1. amorphous Ga-Zn-O with Ga:Zn = 1:1, Ga atom (bonded to 4 O; 3.06 Å from the defect) at interstitial H (charge -1; as a hydroxyl; nearest metals Ga at 2.4 Å, Zn at 2.4 Å, Ga at 2.7 Å, Ga at 2.8 Å and Ga at 2.8 Å): LAK on r²SCAN geometries (remark: such values missed their lab check; a learned potential made the glass; metals trap two of the electrons, and in HSE06 such forms are almost never as stable as charge +1; includes a lasting rearrangement of the glass) C_Q(⁷¹Ga) 15.8 MHz
2. gaseous SiEtF3, name: ethyltrifluorosilane: ωB97M-V//ωB97X-D3(BJ) (remark: the ion is at best metastable) Si 3p component of the MO hosting the attached electron after geometry relaxation of the anion 40 %, Si 3s component of the MO hosting the attached electron after geometry relaxation of the anion 24 %, F 2p component of the MO hosting the attached electron after geometry relaxation of the anion 17 %, added-electron orbital character not attributable to occupied free-atom shells (geometry-optimized anion) 10 %, root-mean-square orbital radius r_rms of the excess electron (relaxed anion) 1.9 Å
3. bond-switching model of amorphous SiO2 at normal density, one H2O molecule, at the saddle point of the hop through one cell's limiting aperture, centered 2.47 Å from the closest atom of the undeformed glass, nearest contact H–O 1.75 Å: r²SCAN+rVV10 (remark: the glass is a bond-switching model; a lower path may be missing) highest harmonic vibrational wavenumber of the guest in the rigid glass 3810 cm⁻¹, 2nd highest harmonic vibrational wavenumber of the guest in the rigid glass 3730 cm⁻¹, 3rd highest harmonic vibrational wavenumber of the guest in the rigid glass 1640 cm⁻¹, 4th highest guest harmonic frequency in the frozen-host approximation 510 cm⁻¹, 5th highest guest harmonic frequency in the frozen-host approximation 420 cm⁻¹, 6th highest guest harmonic frequency in the frozen-host approximation 330 cm⁻¹
4. F atom loss from gaseous CF3OCHF2 upon electron attachment, with rearrangement of the CF3OCHF⁻ fragment, parent molecule: difluoromethyl trifluoromethyl ether: ωB97M-V//ωB97X-D3(BJ) (remark: not checked against measurements) thermodynamic threshold energy at 0 K 2.00 eV